First-principles data

Calculations on Ba2HfS6Zr (P-3m1) with GGA-PBE yield a D_calc of 4.729 g/cm³, an average nearest-neighbour interatomic distance of 2.732 Å, a length of lattice vector a of 6.924 Å, a length of lattice vector c of 6.230 Å and a ⟨d⟩ from the S site to its 2 NNs of 2.556 Å.